Simulation summary

TM run on LaPd4Zn8 (space group C2/m), Ga substituting for Zn (14-fold site), 1 in 16 finished: average DOS within approximately ±0.4 eV of the Fermi level = 0.450 states/eV per atom
HSE06 run on C3Hf2Zr2 (space group P-1, triclinic), neutral carbon vacancy (V_{C}) (next to 4 Hf and 2 Zr), 28-atom simulation cell finished: average DOS within approximately ±0.4 eV of the Fermi level = 0.277 states/eV per atom